Simulation summary

We ran r²SCAN on rutile-type RhO2 (remark: the magnetic order is undecided) and found that its maximum local magnetic moment is 0.32 Bohr magnetons, its magnetization is 0.26 T, its absolute value of the spin polarization at E_F is 21 % and its ferromagnetic stabilization energy relative to the lowest competing magnetic order is 0.0 meV per magnetic atom.